Computed values

According to HSE06 on r2SCAN+rVV10 geometries, the polar o-phase of HfO2 (Pca2₁) ((101) film, biaxial strain ε = +2%, uniform switching, oxygen passing through the cation planes via the Pbcm structure) (remark: not checked against measurements) has an energy barrier for polarization reversal of 226.1 meV per formula unit. According to DFT (r2SCAN), polar orthorhombic (Pca21) ZrO2 with Sc on 12.5% of the cation sites and F on 6.25% of the anion sites (stress-free, one quasi-random Zr28Sc4O60F4 cell, uniform polarization reversal with the polar and spacer layers swapping roles) (remark: not checked against measurements) has an energy barrier for polarization reversal of 74.0 meV per formula unit, an energy difference between the reversed and initial states at fixed dopant positions of 56.4 meV per formula unit and a half the switched polarization along c of 47.7 μC/cm². At the HSE06 on r2SCAN+rVV10 geometries level, Pca2₁ Hf0.5Zr0.5O2 with 6.25% Si on the cation sites ((111) film with ε_xx = ε_yy = 0% in the film plane, one Hf15Zr15Si2O64 SQS supercell, all polar units switched together via the tetragonal phase) (remark: not checked against measurements; the tetragonal structure is distorted) shows an energy barrier for polarization reversal of 20.4 meV per formula unit. According to DFT (r2SCAN), polar orthorhombic ZrO2 (space group Pca2_1) with compensating V_O on 1.56% of O sites and La on 6.25% of cation sites, the dopants filling adjacent cation planes normal to the b axis in turn (no applied stress, Zr30La2O63 supercell, polarity inversion in 32 f.u. via the lowest-energy unconstrained route found) (remark: not checked against measurements) has an energy barrier for polarization reversal of 30.6 meV per formula unit. According to DFT (r2SCAN), polar orthorhombic (Pca21) ZrO2 with La on 6.25% of the cation sites, compensating vacancies on 1.56% of the O sites and uncompensated vacancies on 1.56% of the O sites (stress-free, one quasi-random Zr30La2O62 cell, uniform polarization reversal through the tetragonal structure) (remark: not checked against measurements; an electronic state is unsure) has an energy barrier for polarization reversal of 48.8 meV per formula unit, an energy difference between the reversed and initial states at fixed dopant positions of 44.7 meV per formula unit and a half the switched polarization along c of 39.7 μC/cm². At the DFT (PBEsol) level, Al0.67Sc0.33N (wurtzite), La content 16.7% of cation sites ((0001) film, equibiaxial strain -3%, one SQS realization (Al24Sc16La8N48), lowest unconstrained path found for polarization switching in 48 f.u.) (remark: not checked against measurements) shows an energy barrier for polarization reversal of 37.6 meV per formula unit. At the r2SCAN+rVV10 level, polar orthorhombic (Pca21) HfO2 with Fe on 18.8% of the cation sites and compensating vacancies on 4.69% of the O sites (stress-free, one quasi-random Hf26Fe6O61 cell, uniform polarization reversal with oxygen crossing the cation planes, through Pbcm) (remark: not checked against measurements; an electronic state is unsure) shows an energy barrier for polarization reversal of 165.7 meV per formula unit, an energy difference between the reversed and initial states at fixed dopant positions of 11.9 meV per formula unit and a half the switched polarization along c of 74.5 μC/cm². According to DFT (r2SCAN), Lu/Ta co-substituted Pca2₁ HfO2 (Lu on 12.5% of cation sites, Ta on 12.5% of cation sites) (0 GPa, one Hf24Lu4Ta4O64 quasirandom supercell, lowest of the unconstrained ferroelectric switching paths found, 32 formula units) (remark: not checked against measurements) has an energy barrier for polarization reversal of 55.0 meV per formula unit. According to DFT (PBEsol), Pca2₁ ZrO2 with 6.25% Ge on the cation sites ((111) film, 0% biaxial strain, Zr30Ge2O64 SQS cell, homogeneous polarization switching via Pbcm with O crossing the cation planes) (remark: not checked against measurements) has an energy barrier for polarization reversal of 149.1 meV per formula unit, an energy difference between the reversed and initial states at fixed dopant positions of 0.3 meV per formula unit and a half the switched polarization along c of 75.9 μC/cm². At the DFT (LDA) level, Pca2₁ ZrO2 with 18.8% Ce on the cation sites (zero external stress, single Zr26Ce6O64 SQS cell, concerted ferroelectric switching via tetragonal geometry) (remark: not checked against measurements) shows an energy barrier for polarization reversal of 3.7 meV per formula unit, an energy difference between the reversed and initial states at fixed dopant positions of 0.8 meV per formula unit and a half the switched polarization along c of 41.1 μC/cm². According to r2SCAN+rVV10, ZnO (wurtzite), Be content 25% of cation sites (0 GPa, one Zn36Be12O48 quasirandom supercell, lowest of the unconstrained ferroelectric switching paths found, 48 formula units) (remark: not checked against measurements) has an energy barrier for polarization reversal of 52.3 meV per formula unit. At the DFT (LDA) level, GaN (wurtzite), B content 2.08% of cation sites (0 GPa, one Ga47BN48 quasirandom supercell, lowest of the unconstrained ferroelectric switching paths found, 48 formula units) (remark: not checked against measurements) shows an energy barrier for polarization reversal of 120.8 meV per formula unit. According to DFT (PBEsol), In/Ta co-substituted Pca2₁ Hf0.5Zr0.5O2 (In on 12.5% of cation sites, Ta on 12.5% of cation sites) (at zero stress, one Hf12Zr12In4Ta4O64 SQS realization, spatially uniform switching, roles of polar and spacer layers exchanged) (remark: not checked against measurements) has an energy barrier for polarization reversal of 59.5 meV per formula unit, an energy difference between the reversed and initial states at fixed dopant positions of -1.4 meV per formula unit and a half the switched polarization along c of 53.6 μC/cm². At the DFT (PBEsol) level, the polar o-phase of ZrO2 (Pca2₁) ((001)-oriented layer strained biaxially by -2%, whole-crystal polarization flip where former spacer layers turn polar and former polar layers turn into spacers) (remark: not checked against measurements) shows an energy barrier for polarization reversal of 43.5 meV per formula unit and a half the switched polarization along c of 61.0 μC/cm². At the r2SCAN+rVV10 level, the polar Pca2₁ phase of HfO2 with 6.25 cat.% Ni and compensating vacancies on 3.12% of O sites (0 GPa, one Hf30Ni2O62 quasirandom supercell, lowest of the unconstrained ferroelectric switching paths found, 32 formula units) (remark: not checked against measurements; an electronic state is unsure) shows an energy barrier for polarization reversal of 43.5 meV per formula unit. According to DFT (LDA), polar o-ZrO2 co-doped with cation-site Sc (3.12%) and anion-site F (1.56%) (zero stress, single Zr31ScO63F SQS, homogeneous polarization switching via Pbcm, O ions crossing the cation planes) (remark: not checked against measurements) has an energy barrier for polarization reversal of 128.4 meV per formula unit, an energy difference between the reversed and initial states at fixed dopant positions of 0.0 meV per formula unit and a half the switched polarization along c of 65.3 μC/cm².